HSE06-D3(BJ)//r2SCAN+rVV10 run on Si(100)-(2×1), with one F on each dimer atom, etch step (*Si)2CF2 + HF(g) → (*Si)CHF2 + *SiF (HF breaking the C-Si back bond; once the site has reacted with 1 F2; C in place of the reacting Si atom), 1.18 nm² cell (remark: not checked against measurements) finished: reactant adsorption energy (negative if bound) = -0.23 eV, ΔE (separated reactants → product) = -1.11 eV